{"formula": "ScGe₃O₆H₃", "sg": "R3m, No. 160", "xc": "GGA-PBEsol", "E_f [eV per atom]": -1.43}
{"formula": "Co₆CdCu₂Si₃", "sg": "Cmmm, No. 65", "xc": "PET-OMat-S (machine-learned potential)", "E_f [eV per atom]": -0.22}
{"formula": "Ni₄GaSn₂Sb", "sg": "I4/mmm, No. 139", "xc": "SOGGA11", "E_f [eV per atom]": -0.07}
{"formula": "HfCo₈", "sg": "I4/mmm, No. 139", "xc": "r²SCAN", "E_f [eV per atom]": -0.04}
{"formula": "double perovskite Pb₂FeMoO₆", "xc": "mBEEF", "E_f [eV per atom]": -1.60}
{"formula": "Ca₈InN₄", "sg": "R3̄m, No. 166", "xc": "PET-OMat-S (machine-learned potential)", "E_f [eV per atom]": -0.71}
{"formula": "Ta₂W₅", "sg": "R3̄m, No. 166", "xc": "LDA", "remark": "doubtful: it includes the strain energy of another functional's geometry", "E_f [eV per atom]": -0.09}
{"formula": "PbHg₃Te₄", "sg": "Amm2, No. 38", "case": "Imm2 configuration", "xc": "r²SCAN", "remark": "doubtful: a label or description may not fit the structure that was computed", "E_f [eV per atom]": -0.17}
{"formula": "TiRh2Al", "sg": "Fm-3m", "xc": "LAK", "E_f [eV per atom]": -1.03}
{"formula": "UCr₂", "sg": "Imma, No. 74", "xc": "SevenNet-0 (machine-learned potential)", "E_f [eV per atom]": 0.06}
{"formula": "Mo₂TaV₃C₄", "sg": "P3̄m1, No. 164", "xc": "GGA-PBEsol", "E_f [eV per atom]": -0.29}
{"formula": "BeSe2", "sg": "Pnnm", "xc": "PET-MAD-S 1.6 (machine-learned potential)", "E_f [eV per atom]": -0.33}